Simulation summary

When TlTa₆S₄ [P2₁/c] is calculated with DFT (r2SCAN), the incompressibility is 55 GPa. When Be on B's site in CdAlBS4 [I-4] is calculated with the study of a defect (r²SCAN+rVV10, against HSE06's band edges, with one trapped carrier's self-interaction removed), the E_form (mid-gap Fermi level, growth conditions favoring the defect) is 0.43 eV.